| formula | symmetry | functional | average interband ε₂ between 800 and 2500 nm |
|---|---|---|---|
| Au2Cu5Pd5 | C2/m, No. 12 | r2SCAN | 32 |
| Ga3Ge2IrMg3 | P-62m, No. 189 | r2SCAN | 15 |
| Cu6PtZn2 | C2/m, No. 12 | r2SCAN | 35 |
| CTe2V2 | R-3m, No. 166 | r²SCAN+rVV10 | 25 |
| As2Rh9Sn3Y3 | P-62m, No. 189 | r2SCAN | 32 |
| GaIrNiTi | I-4m2, No. 119 | r2SCAN | 31 |
| Mn6Ga2C | P4/mmm | r2SCAN | 26 |
| CSiTa2 | P63/mmc, No. 194 | r2SCAN | 30 |
| VCoIr | P63/mmc | r2SCAN | 39 |
| InIrNb | P-62m, No. 189 | r2SCAN | 23 |
| BiNiZr3 | P21/m, No. 11 | r2SCAN | 40 |
| Ba2Ge3 | Cmcm, No. 63 | r2SCAN | 22 |
| Al5Ca4 | P63/mmc, No. 194 | r2SCAN | 35 |
| Ge2Pt7Zn | I4/mmm, No. 139 | r2SCAN | 54 |
| CuLa2P4Pd3 | P-4m2, No. 115 | r2SCAN | 30 |
| B3Cr2 | Cmcm, No. 63 | r2SCAN | 49 |
| Ag2PdSc | F-43m, No. 216 | r2SCAN | 21 |
| Au6RhSc2 | C2/m, No. 12 | r2SCAN | 35 |
| CuFeZr2 | P4/mmm, No. 123 | r2SCAN | 31 |
| B4HfLa | P6/mmm, No. 191 | r2SCAN | 16 |
| CuGeLa | P63/mmc, No. 194 | r2SCAN | 23 |
| CdCuSm | P-62m, No. 189 | r2SCAN | 36 |
| InIrNbRh | I-4m2, No. 119 | r2SCAN | 31 |
| Au2Si2Th | I4/mmm, No. 139 | r2SCAN | 26 |